At the r²SCAN + Landauer transport level, the Σ7 (321)[-111] symmetric tilt grain boundary in bcc Nb (remark: this method missed its lab check) shows an area-specific resistance of 0.631 fΩ m², a mean reflection coefficient for electrons of 54.2 % and a Landauer conductance per unit area of 0.8601 ×10¹⁵ S/m².

According to LAK + Landauer transport, the Al-terminated θ-CuAl2(110) / 4 atomic planes of bcc W(110) / Al-terminated θ-CuAl2(110) junction (listed from the bottom up, matched at 4:11:4 surface cells, strained by up to 3%, each crystal's close-packed rows turned from the last one's by 14° then 14°) (remark: the same calculation in r2SCAN missed its lab check on sharp joins of pure metals; an idealized interface; may not be converged; a lower structure may exist) has an area-specific resistance of 4.62 fΩ m², a mean reflection coefficient for electrons of 80.2 % and a Landauer conductance per unit area of 0.1736 ×10¹⁵ S/m².

At the LDA + Landauer transport level, the C11b MoSi2(110) / 2.8 F atoms per nm² / C11b MoSi2(110) junction (listed from the bottom up, close-packed rows parallel) (remark: the same calculation in r2SCAN missed its lab check on sharp joins of pure metals; an idealized interface; sensitive to the cell, as the crystal has few channels; its magnetic state is unsure) shows an area-specific resistance of 17.5 fΩ m², a mean reflection coefficient for electrons of 68.0 % and a Landauer conductance per unit area of 0.03886 ×10¹⁵ S/m².

According to PBEsol + Landauer transport, the bcc Mo(110)/O (7.1 atoms/nm²)/bcc Mo(110) interface (listed from the bottom up, close-packed rows parallel) (remark: the same calculation in r2SCAN missed its lab check on sharp joins of pure metals; an idealized interface; a lower structure may exist) has an area-specific resistance of 0.874 fΩ m², a mean reflection coefficient for electrons of 51.1 % and a Landauer conductance per unit area of 0.5842 ×10¹⁵ S/m².